First-principles data

Q: What does DFT (LDA) give for IrO2 in #136?
A: The D(E) averaged from about 0.4 eV below to about 0.4 eV above EF is 0.489 states/eV per atom.

Q: What does WC give for CSi7 in #146?
A: The D(E) averaged from about 0.4 eV below to about 0.4 eV above EF is 0.159 states/eV per atom.